Computed values

Task: estimate the r2SCAN+rVV10 result for amorphous CaO/P2O5-doped SiO2 (13.1 mol% CaO and 9.3 mol% P2O5) (remark: a learned potential made the glass).
Answer: density 2.354 g/cm³, Young's modulus 55.1 GPa, mean coordination of the cations 4.17, mean bond length 1.717 Å and formation energy -2.89 eV/atom

Q: What does r²SCAN give for amorphous Si0.77Y0.14Al0.09OxNy (N/(N+O) = 0.36) (remark: a learned potential made the glass)?
A: The calculated gap with tail states is 3.44 eV.

Q: What does r2SCAN+rVV10 give for amorphous Si37As28Sb5Se30 (remark: a learned potential made the glass)?
A: The density is 3.795 g/cm³, the Young's modulus is 32.7 GPa, the mean coordination is 3.07, the mean bond length is 2.389 Å and the formation energy is -0.109 eV/atom.

Q: What does r²SCAN give for amorphous Si56La32Al12 oxide (remark: a learned potential made the glass)?
A: The static dielectric constant is 10.6.

Q: What does r2SCAN+rVV10 give for amorphous Si0.18B0.67C0.15 (density 2.630 g/cm³) (remark: a learned potential made the glass)?
A: The Young's modulus is 308 GPa, the mean coordination is 5.12, the mean bond length is 1.838 Å, the formation energy is 0.284 eV/atom and the pressure is 0.78 GPa.

Q: What does r2SCAN with HSE06's shift give for amorphous Y0.83Si0.17OxNy (N/(N+O) = 0.43) (remark: a learned potential made the glass)?
A: The calculated Tauc gap is 3.41 eV and the refractive index at 633 nm is 2.210.

Task: estimate the r2SCAN+rVV10 result for amorphous As22Ge45Se33 (remark: a learned potential made the glass).
Answer: density 4.846 g/cm³, Young's modulus 35.6 GPa, mean coordination 3.14, mean bond length 2.474 Å and formation energy -0.0362 eV/atom

Task: estimate the r2SCAN+rVV10 result for amorphous Si36La14Te50 oxide (remark: a learned potential made the glass).
Answer: density 4.622 g/cm³, Young's modulus 51.8 GPa, mean coordination of the cations 4.47, mean bond length 1.983 Å and formation energy -2.11 eV/atom

Q: What does r2SCAN+rVV10 give for amorphous In85Zn15 oxide (remark: a learned potential made the glass)?
A: The density is 6.680 g/cm³, the Young's modulus is 99.7 GPa, the mean coordination of the cations is 5.31, the mean bond length is 2.135 Å and the formation energy is -1.74 eV/atom.

Q: What does r2SCAN with HSE06's shift give for amorphous SnO2-ZnO-Al2O3-Ga2O3 (33.3 mol% ZnO, 15.4 mol% Al2O3 and 8 mol% Ga2O3, balance SnO2) (remark: a learned potential made the glass)?
A: The refractive index at 633 nm is 1.947.

Task: estimate the r²SCAN result for amorphous SnO2-MgO-ZnO-In2O3 (16 mol% MgO, 14.9 mol% ZnO and 6.4 mol% In2O3, balance SnO2) (remark: a learned potential made the glass).
Answer: static dielectric constant 15.1

Task: estimate the r2SCAN+rVV10 result for amorphous Si58Ca16Ti15B11 oxide (remark: a learned potential made the glass).
Answer: density 2.507 g/cm³, Young's modulus 59.0 GPa, mean coordination of the cations 4.31, mean bond length 1.808 Å and formation energy -3.03 eV/atom